Calculated properties

1. Y3AlH4 (P4/mmm): r2SCAN volume 14.8 Å³/atom
2. CoThCl6 (P21/c): r²SCAN+U+rVV10 volume 25.8 Å³/atom
3. beta-Fe2O(PO4): HSE06 density 4.13 g/cm³; vs experiment: Fe2O(PO4) (α, Pnma): density 4.039 g/cm³ (single crystal)
4. Ba2LaRuNb4O15 (P4/mbm, No. 127): r2SCAN density 5.97 g/cm³, energy above competing phases 38 meV/atom, cohesive energy 6.55 eV/atom, states at Fermi level 0.10 per eV per atom
5. Na2Be2Ni7ScAl12O36 (P3, No. 143): r2SCAN (remark: the magnetic order is undecided) net moment 0.05 μB/atom
6. Mo5N6 (P6322): r²SCAN+rVV10 density 8.23 g/cm³, cohesive energy 6.02 eV/atom, states at Fermi level 0.05 per eV per atom
7. NiScAlS4 (Cm): r²SCAN+rVV10 energy of formation -1.31 eV/atom
8. ZnIn2SnO6 (R3, No. 146): r²SCAN+rVV10 energy of formation -1.84 eV/atom
9. CuTcO3 (Cc): r²SCAN+U energy of formation -1.29 eV/atom
10. Mn2C (Pnnm, No. 58), (011) slab: r2SCAN work function 3.56 eV
11. HfTe3 (P2_1/m, No. 11): rev-vdW-DF2 energy of formation -0.62 eV/atom
12. LuZrO3F (R-3m): r2SCAN shear modulus 88 GPa